According to B2GP-PLYP-D3(BJ)//ωB97X-D3(BJ), the gas-phase dissociative electron attachment e⁻ + SnCpCl3 → SnCpCl2 + Cl⁻ (remark: not checked against measurements) has a thermochemical reaction threshold ΔE(0 K) of 0.08 eV.